Simulation summary

We ran r2SCAN+SOC on the point defect Mg_Al (next to 4 Sb) in GaAl2PSb2 (No. 156) (1 out of 18) (remark: doubtful: it includes the strain energy of another functional's geometry) and found that its substitutional energy is 0.5 eV.
When the (101) surface of TiNiCu2 (P4/nmm) (8.8 Å film) is calculated with TM, the average DOS within approximately ±0.2 eV of the Fermi level is 0.684 states/eV per atom.
When the (11-20) surface of Na2LiCoH6 (P-3m1) (10.0 Å film) is calculated with GGA-PBEsol, the E_surf is 0.4 J/m2.
When the La2Si2O7 (1 1 0) surface (No. 12) (d_slab = 11.4 Å) is calculated with r²SCAN, the E_vac − E_VBM is 5.6 eV.